DFT results

r2SCAN ΔSCF on r2SCAN+rVV10 geometries gives a Si atom (bonded to 2 F, and to 2 Si of the surface) of intact adsorbed SiF2 on bare C54-TiSi2(001) (coverage 0.64 per nm²) (remark: not checked against measurements; the thin slab distorts; the surface is metastable, as it has a lower form; a bond of the surface opens) a XPS chemical shift of Si 2p3/2 vs. Si bonded to 2 F in SiF2(g) (adsorbate-free surface work function added) of -5.70 eV, a silicon 2p3/2 chemical shift (initial-state part, relative to silicon bonded to 2 F in SiF2 vapour, after adding the work function of the surface without adsorbates) of -1.04 eV and a final-state (FS) term of the Si 2p3/2 CLS (ref. Si bound to 2 F in SiF2 gas, adsorbate-free surface WF added) of -4.66 eV.
r2SCAN predicts that an O atom (bonded to 1 In and 2 Ga; 2.96 Å from the defect) at an O vacancy with one H 3.6 Å away (charge -1; as H on metal; the missing O was bonded to 1 In and 2 Ga; the metals nearest to the vacant site are In at 1.5 Å, Ga at 1.7 Å, In at 2.5 Å, Ga at 3.0 Å and Ga at 3.3 Å) in amorphous In-Ga oxide (In:Ga = 1:2) (remark: such values missed their lab check; a learned potential made the glass; metals trap two of the electrons, and in HSE06 such forms are almost never as stable as charge +1) has an oxygen-17 quadrupolar coupling C_Q of 5.51 MHz and an electric field gradient asymmetry parameter of 0.15.